First-principles data

non-crystalline Ga-Zn oxide of metal composition Ga:Zn = 5:1, Ga atom (with a share of the trapped electrons; neighbours O at 1.87, 1.90 and 1.91 Å; nearest metal Ga at 2.65 Å; 1.56 Å from the defect) at an O vacancy (charge 0; the missing O was bonded to 3 Ga; nearest metals Ga at 1.5 Å, Ga at 1.6 Å, Ga at 2.2 Å, Ga at 3.1 Å and Zn at 3.5 Å) by LAK on r2SCAN geometries (remark: such values missed their lab check; a learned potential made the glass) -> quadrupole coupling C_Q of ⁷¹Ga -17.8 MHz, field-gradient asymmetry η 0.63